Calculated properties

## beta-gallium oxide, Ni_Ga center, charge 0, spin 1/2, on the Ga site with 6 O at a mean 2.00 Å, about C1 symmetry, nucleus: O with 3 Ga at 1.88 to 2.13 Å and 1 Ni at 1.89 Å, 1.89 Å from the atom with the most spin
DD-PBE0 on HSE06 geometries results
remark: the sign means little, as η is near 1
eQV_zz/h at the ¹⁷O nucleus: -3.47 MHz

## bixbyite indium oxide, Cu_In center, charge -1, spin 1/2, on the In site with 6 O at a mean 2.19 Å, about C2 symmetry, nucleus: O with 1 Cu at 1.99 Å and 3 In at 2.18 to 2.21 Å, 1.99 Å from the atom with the most spin, mean of 2 alike
r2SCAN on HSE06 geometries results
eQV_zz/h at the ¹⁷O nucleus: 1.82 MHz
Voronoi spin population of the atom: 0.087 electrons

## monoclinic HfO2 (P21/c), N on O's site, charge 0, spin 1/2, on the O site with 3 Hf at a mean 2.08 Å, about C1 symmetry, nucleus: O with 4 Hf at 2.14 to 2.26 Å, 2.95 Å from the atom with the most spin
r2SCAN on HSE06 geometries results
remark: this charge is never the stable one
eQV_zz/h at the ¹⁷O nucleus: -0.70 MHz
Voronoi spin population of the atom: 0.017 electrons

## α-alumina, N_O–V_O pair, charge +2, spin 1/2, about C1 symmetry, nucleus: O with 4 Al at 1.87 to 1.96 Å, 2.57 Å from the atom with the most spin
r2SCAN on HSE06 geometries results
eQV_zz/h at the ¹⁷O nucleus: 2.38 MHz
Voronoi spin population of the atom: 0.032 electrons